Calculated properties

Calculations on a surface Mo atom (bonded to 10 Mo, and to C and Pt of the adsorbate; 0.1 Å above the adsorbate-free surface's top heavy atom; one of 2 alike) beside the adsorbed product of the step Pt(MeCp)Me3 → Pt(MeCp)Me2* + Me* on bare Mo(110) slab (θ = 0.89 nm⁻²) with r²SCAN ΔSCF on r²SCAN+rVV10 geometries (remark: its lab check passed, but had no case like this; the product may have lower forms) yield a Mo 3d5/2 core-level binding energy relative to EF (calibrated against one experimental peak) of 227.88 eV, a molybdenum 3d5/2 core-electron binding energy shift (ΔCEBE) from the same level in the substrate of -0.02 eV, a Mo 3d5/2 CLS in the initial-state approximation, relative to the substrate peak of 0.05 eV and a screening component of the substrate-referenced molybdenum 3d5/2 binding-energy shift of -0.07 eV.